Calculated properties

| Compound | Theory | Remark | ΔG_ads (harmonic approximation, 200 °C, 10 Pa) [eV] | ΔG_ads (harmonic approximation, 300 °C, 10 Pa) [eV] | ΔG_ads (harmonic approximation, 400 °C, 10 Pa) [eV] |
|---|---|---|---|---|---|
| AlCl2I adsorbed on Al-terminated D023-ZrAl3(110) | optB88-vdW//rev-vdW-DF2 | the same calculation in rev-vdW-DF2 missed its lab check on binding energies | -0.98 | -0.71 | -0.45 |
| surface-bound AlCl3 on aluminum-terminated NiAl(100) | optB88-vdW//rev-vdW-DF2 | the same calculation in rev-vdW-DF2 missed its lab check on binding energies | -1.55 | -1.31 | -1.06 |
| Al(C2H5)3 adsorbed on Al/Cu-terminated θ-CuAl2(101) | optB88-vdW//rev-vdW-DF2 | the same calculation in rev-vdW-DF2 missed its lab check on binding energies; some starts fell apart, so it may be short-lived | 0.15 | 0.43 | 0.70 |
| surface-bound CH3NCH2 on aluminum-terminated Ni2Al3(10-11) | RPBE//rev-vdW-DF2 | the same calculation in rev-vdW-DF2 missed its lab check on binding energies | -0.39 | -0.12 | 0.16 |